* hcp Ru (10-12)[1-210] symmetric tilt grain boundary containing Rh, one solute atom per 0.69 nm²: r2SCAN meta-GGA (remark: only its sign was checked against measurements) Rice-Wang change in work of separation per solute atom, solute left in its as-cleaved position (negative if embrittling) -0.07 eV, segregation-induced change in ideal work of fracture per unit area, solute staying at its as-cleaved site -0.02 J/m²
* metastable IrAl(110)/O-terminated α-quartz SiO2(0001) coincidence interface with Cl substituting for Ir, Γ = 1/1.27 atoms/nm², 10:6 interface supercell, twisted by 0°, SiO2 lattice strained 1.4% and -0.6%: r2SCAN meta-GGA (remark: this method missed its lab check; an idealized interface, with no sites tried inside the SiO2; the partner has distorted; the clean interface may be only metastable; the host has moments that may be an artifact; the fracture surfaces are metastable; the conductor would break within itself first; the bare oxygen-rich face may have a lower form) Rice-Wang change in work of separation per solute atom, solute on the IrAl fracture surface (negative if embrittling) -1.46 eV, solute-induced change in the work of separation per unit area, with the solute left on the IrAl fracture surface -0.18 J/m²
* vanadium at the Σ3 (112)[1-10] symmetric tilt grain boundary in fcc copper, one solute atom per 0.63 nm²: RPBE (remark: only its sign in r2SCAN was checked against measurements) Rice-Wang change in work of separation per solute atom, solute left in its as-cleaved position (negative if embrittling) 0.30 eV
* interfacial Pd in the Ru(0001)/bcc-Ta(110) coincidence-lattice supercell, one solute atom per 0.76 nm², matched at 6:5 surface cells, rotated by 19.5°, Ta strained by 0.2% and -1.8%: RPBE (remark: the same calculation in r2SCAN missed its lab check; an idealized interface, with no sites tried inside the Ta; the conductor would break within itself first) Rice-Wang embrittlement energy per solute atom, signed negative for embrittlers and positive for cohesion enhancers, solute ending up on the Ta fracture surface -1.38 eV